Calculated properties

We ran HSEsol on Nb8V2Mo(1 0 0) (space group #12) (7.5 Å film) and found that its calculated band gap is 0.00 eV.
When K2LiSb (space group #63) is calculated with r²SCANh, the calculated band gap is 1.63 eV.
When LaPbO2Cl(0 0 1) (space group #11) (15.8 Å film) is calculated with SCAN, the calculated band gap is 3.28 eV.
When Ta2V2CN3 (space group P3m1) is calculated with HSE12, the calculated band gap is 0.00 eV.
When the (110) surface of MgCu2In (space group Fm-3m) (11.1 Å film) is calculated with r²SCAN+SOC, the calculated band gap is 0.00 eV.
When anti-PbCl2-type rubidium telluride(0 1 0) (11.0 Å film) is calculated with HISS, the calculated band gap is 2.42 eV. In the lab, bulk Rb2Te (phase not stated) shows a band gap of 3.3 eV.
When HfTiV2N4(11-20) (space group #160) (7.5 Å film) is calculated with HSE06, the calculated band gap is 0.00 eV.
We ran HSE06 on AgSi2P3 (space group #8) (remark: doubtful) and found that its calculated band gap is 0.46 eV.
When a film, in (110) orientation, of Y2PtIn (about 10 Å thick (on the ordered crystal's own axes), with Al for the outermost In) is calculated with MVS, the calculated band gap is 0.00 eV.
We ran HSE06 on ytterbium(II) bromide (space group #61) (remark: doubtful) and found that its calculated band gap is 3.14 eV.
We ran GGA-PBEsol on a (001) film of Fe5Ni6Ge (about 10 Å thick (on the ordered crystal's own axes)) and found that its calculated band gap is 0.00 eV.
We ran LDA on InSn(11-20) (space group #187) (14.6 Å film) and found that its calculated band gap is 0.00 eV. In experiments on bulk InSn (phase not stated), the band gap is 0 eV (a metal, no gap).
We ran HSE03 on Lu2TiO5(0 0 1) (space group #63) (10.3 Å film) and found that its calculated band gap is 4.13 eV.
When the (101) surface of BaMg2Bi2 (space group I4/mmm) (13.2 Å film) is calculated with HSE06, the calculated band gap is 1.04 eV.
When Rh2Pd3(0001) (space group #166) (11.1 Å film) is calculated with GGA-PBEsol, the calculated band gap is 0.00 eV.
When TaIrSi(1 1 0) (space group #62) (9.7 Å film) is calculated with GGA-PBEsol, the calculated band gap is 0.00 eV.
When MgV5Ru6(0 0 1) (space group #71) (18.9 Å film) is calculated with HSE12s, the calculated band gap is 0.00 eV.
When a film, in (010) orientation, of Ca6Pt5Ag (about 7 Å thick ({110} on the underlying cubic axes)) is calculated with HSE06, the calculated band gap is 0.00 eV.
When the (0001) surface of PtPd3Bi8 (space group R-3) (3.9 Å film) is calculated with HISS, the calculated band gap is 0.00 eV.
When Ca3Cu3Ga6Sn2Si (space group #5) is calculated with GGA-PBEsol, the calculated band gap is 0.00 eV.
We ran WC on a film, in (001) orientation, of Ti2Co (about 10 Å thick ({100} on the underlying cubic axes), with Zr for the outermost Ti) and found that its calculated band gap is 0.00 eV.
When the (11-20) surface of SrMnF6 (space group R-3m) (3.6 Å film) is calculated with PBEsol+U, the calculated band gap is 2.95 eV.
When Sn4Ge6S2Te7Se (space group #6) is calculated with optB86b-vdW, the calculated band gap is 0.28 eV.
When the (001) surface of BaPt4Si4 (space group I4/m) (6.9 Å film) is calculated with HSE06, the calculated band gap is 0.00 eV.
We ran HSE06 on the (010) surface of HfTi7N4 (space group Imm2) (6.9 Å film) and found that its calculated band gap is 0.00 eV.
We ran HSE06 on BaMn2Bi2(1 0 0) (space group #139) (9.1 Å film) (remark: not the ground state) and found that its calculated band gap is 0.00 eV.
We ran HSE06 on SrAgCu(1 0 0) (space group #119) (4.3 Å film) and found that its calculated band gap is 0.00 eV.
When Sc4MnCu3 (space group #47) is calculated with r²SCAN, the calculated band gap is 0.00 eV.
When the (100) surface of Ta4MoC4 (space group I4/m) (13.8 Å film) is calculated with GGA-PBEsol, the calculated band gap is 0.00 eV.
We ran HSE06+D3 on TeOSe (space group P21/m) and found that its calculated band gap is 2.14 eV.
We ran HSE06 on GdAu2Si2(1 0 0) (space group #139) (6.3 Å film) and found that its calculated band gap is 0.00 eV.
We ran HSE06 on HfRh6Al5(0 1 0) (space group #65) (18.9 Å film) and found that its calculated band gap is 0.00 eV.